r2SCAN meta-GGA predicts that cubic C1 Mg3 Te1 (Pm-3m) ((001) in-plane biaxial strain of +2.4%, no out-of-plane cell relaxation) has an E_strain of 10.54 meV per atom and an average in-plane stress (tensile positive) of 3.746 GPa.

DFT (PBEsol) gives monoclinic ordered Sc0.6Al0.4N (C2/m) a hole conductivity effective mass (directional harmonic mean) of 0.420 mₑ.

GFN1-xTB (tight binding) predicts that orthorhombic ordered AlP0.25As0.75 (Amm2) has a bulk modulus B_0 of 69 GPa.

r2SCAN meta-GGA gives trigonal Mo1 N2 Ti1 (P-3m1) a density of electronic states g(E) within roughly 0.4 eV on either side of the Fermi level of 0.419 states/eV per atom, a spin polarisation in the vicinity of the Fermi level of -2.68 % and a maximum atom-resolved spin moment of 0.376 μB.